Computed values

We ran r2SCAN on AgGa (Pnma, no. 62) and found that its worst-axis resistivity scaling figure of merit ρ0 × λ is 23.8 ×10⁻¹⁶ Ω m². When Ta6VRu5 (Cmmm, no. 65) is calculated with r2SCAN, the worst-axis resistivity scaling figure of merit ρ0 × λ is 21.0 ×10⁻¹⁶ Ω m² and the spin polarization of the current is 12 %. When CsNp2F8 (C2/m, no. 12) is calculated with r²SCAN+U, the worst-axis resistivity scaling figure of merit ρ0 × λ is 172 ×10⁻¹⁶ Ω m² and the spin polarization of the current is 100 %. We ran r2SCAN on La2Mg3 (P4/mmm) and found that its worst-axis resistivity scaling figure of merit ρ0 × λ is 34.7 ×10⁻¹⁶ Ω m² and its spin polarization of the current is 3 %.